At the SevenNet-0 (machine-learned potential) level, LaPPt [No. 194] shows a compression modulus of 114 GPa.
According to r²SCAN, AgNb [No. 129] has a calculated band gap of 0.00 eV.
According to HSE06, Cl₂INa [No. 15] (-1% (001) biaxial strain) has a lattice parameter along the a axis of 14.97 Å, a unit-cell parameter b of 4.266 Å, a length of lattice vector c of 8.181 Å, a density of 2.893 g cm⁻³, a ⟨dNN⟩ of 2.613 Å and a shortest Na–neighbor distance in the first coordination shell of 2.781 Å.
At the r2SCAN+rVV10 level, Pb2NiF6 [P-3] shows a hole effective mass (harmonic mean over directions) of 3.985 m_e and a largest local magnetic moment (spin contribution) of 1.744 Bohr magnetons.
At the r²SCAN level, CsAg2Cl2I [P21/m] shows a mean atomic volume of 33.3 Å^3/atom.
At the HSE06 level, BiCuSSi [No. 160] shows a calculated direct band gap of 1.162 eV.
At the PET-OMat-S (machine-learned potential) level, Cu₂GeMgSeTe₃ [No. 8] (fixed MgCu₂SiTe₃Se cell) shows a wavenumber of the lowest-lying optical phonon at the Brillouin zone centre (negative if imaginary) of 41.13 cm-1.
According to GW (G0W0@PBE), F₂HNa [No. 194] has a calculated band gap of 11.84 eV.